BN in F-43m, no. 216, substitutional As on the N site at a perfect screw dislocation, b = 1/2⟨110⟩, ξ ∥ ⟨110⟩, lowest-energy core among those found, 10.2 Å of line per defect by r2SCAN meta-GGA (remark: not checked against measurements) => ε(0/-2) − E_VBM,bulk at the core 3.63 eV, +1/0 charge-state transition energy in the bulk crystal, away from the dislocation, referenced to the bulk valence band edge 0.36 eV